{"compound": "B3NP2", "space_group": "#36", "method": "DFT-r2SCAN", "CBM effective mass [m0]": 0.36}
{"compound": "CNZr2", "space_group": "#166", "method": "DFT-PBEsol", "ΔHf [eV per atom]": -1.45}
{"compound": "alpha-quartz SiO2", "space_group": "P3121", "system": "(0001) surface, 7.4 Å film", "method": "DFT-PBEsol", "remark": "doubtful: it includes the strain energy of another functional's geometry", "surface energy per unit area [J/m^2]": 2.29, "experiment": "SiO2 (quartz, P3121): mean surface energy 0.78 J/m² (powder)"}
{"compound": "Hf2O8TiZr", "space_group": "#111", "method": "DFT-PBE", "⟨ε∞⟩": 5.577, "long-wavelength refractive index n∞ averaged over polarisation directions": 2.362, "signed birefringence (nε − nω)": 0.000}
{"compound": "Cl3HRb4(110) slab", "space_group": "#123", "system": "12.9 Å thick film", "method": "DFT-PBEsol", "calculated bandgap [eV]": 2.99}
{"compound": "Ga3Pt2", "space_group": "#164", "system": "Ni substitutional on Pt (NiPt), substitution level 1/12", "method": "SevenNet-0 (machine-learned potential)", "substitutional energy [eV]": 0.63}
{"compound": "rock salt tin arsenide", "space_group": "#225", "method": "WC", "mean density of states in a window of roughly ±0.2 eV centred on EF [states/eV per atom]": 0.315, "mean Fermi velocity ⟨vF⟩ [10⁵ m/s]": 15.04}
{"compound": "BaSnS2", "space_group": "P21/c", "system": "(010) surface, 18.1 Å film", "method": "DFT-r2SCAN", "⟨dNN⟩ [Å]": 2.699, "film thickness measured between the outermost atomic centers [Å]": 15.38, "minimum interatomic distance [Å]": 2.514}
{"compound": "Ti2GaAl", "space_group": "Cmmm", "system": "neutral Ga vacancy, under +0.75% of biaxial strain in the (100) plane ({100} on the underlying tetragonal axes), 32-atom cell", "method": "DFT-PBEsol", "mean density of states in a window of roughly ±0.4 eV centred on EF [states/eV per atom]": 0.869}
{"compound": "hcp Fe", "space_group": "P63/mmc", "system": "(0001) surface, 15.4 Å film", "method": "DFT-PBEsol", "remark": "doubtful", "WF [eV]": 5.29, "experiment": "Fe (Im-3m): work function 4.65 eV (polycrystal, preferred literature value)"}
{"compound": "HfTiNbN3", "space_group": "Imm2", "method": "PET-OMat-S (machine-learned potential)", "volume per atom [Å3/atom]": 10.9}
{"compound": "As2MnNb", "system": "(10-10)-cut slab, thickness ~9 Å, Sn replacing the outermost As atoms", "method": "DFT-PBE", "magnetic moment per atom [μB per atom]": 0.84}